Simulation summary

PBEsol run on silver chloride (AgCl) (space group No. 186) finished: lattice constant a = 4.199 Å, lattice constant c = 6.686 Å, density = 4.663 g/cm³, mean distance to the nearest neighbour = 2.545 Å; vs expt.: AgCl (face centered cubic, Fm-3m): density 5.56 g/cm³
PBEsol run on Si5GeN8 (space group No. 6), (100) biaxial strain, ε = -0.8% finished: lattice constant a = 7.698 Å, lattice constant b = 2.916 Å, lattice constant c = 7.639 Å, density = 3.615 g/cm³, mean distance to the nearest neighbour = 1.737 Å, shortest distance from Ge to its first shell of neighbours = 1.792 Å
PBE run on Cd2SSe (space group No. 115) finished: lattice constant a = 4.289 Å, lattice constant c = 6.067 Å, density = 4.997 g/cm³, mean distance to the nearest neighbour = 2.606 Å, shortest distance from Cd to its first shell of neighbours = 2.585 Å, longest distance from Cd to its first shell of neighbours = 2.670 Å
PBE run on In8As5Sb3 (space group No. 6), (100) biaxial strain, ε = +3% finished: lattice constant a = 8.849 Å, lattice constant b = 4.633 Å, lattice constant c = 13.07 Å, density = 5.138 g/cm³, mean distance to the nearest neighbour = 2.737 Å, shortest distance from In to its first shell of neighbours = 2.683 Å
PBE run on rhombohedral antimony (space group No. 166), (0001) biaxial strain, ε = +2% finished: lattice constant a = 4.467 Å, lattice constant c = 11.24 Å, density = 6.247 g/cm³, mean distance to the nearest neighbour = 2.980 Å, shortest distance from Sb to its first shell of neighbours = 2.980 Å, longest distance from Sb to its first shell of neighbours = 2.980 Å; vs expt.: unstrained Sb (R-3m): density 6.7 g/cm³ (cast); unstrained Sb (trigonal, R-3m): a = 4.31 Å
PBE+D3(BJ) run on GaIn3Se2S2 (space group No. 156), pressurized to 6 GPa finished: lattice constant a = 3.751 Å, lattice constant c = 15.25 Å, density = 5.687 g/cm³, mean distance to the nearest neighbour = 2.500 Å, shortest distance from Ga to its first shell of neighbours = 2.447 Å, longest distance from Ga to its first shell of neighbours = 2.555 Å
PBE+D3(BJ) run on MoTaSe4 (space group No. 187) finished: lattice constant a = 3.354 Å, lattice constant c = 12.66 Å, density = 7.986 g/cm³, mean distance to the nearest neighbour = 2.562 Å, shortest distance from Ta to its first shell of neighbours = 2.581 Å, longest distance from Ta to its first shell of neighbours = 2.581 Å
PBEsol run on CoLiCs2F6 (space group No. 166), (0001) biaxial strain, ε = +2% finished: lattice constant a = 6.219 Å, lattice constant c = 28.66 Å, density = 4.626 g/cm³, mean distance to the nearest neighbour = 2.179 Å, shortest distance from Cs to its first shell of neighbours = 3.040 Å, longest distance from Cs to its first shell of neighbours = 3.130 Å